First-principles data

1. gaseous SnCl(OH)3, name: chlorotrihydroxotin: G0W0@ωB97X-D3(BJ)//ωB97X-D3(BJ) binding energy of occupied level 1 (counted from the highest, with levels of like energy grouped) 12.2 eV